First-principles data

With r2SCAN+rVV10, we obtain for Ba2SbH (R-3m, rhombohedral) a mean atomic volume of 32.6 Å³ per atom.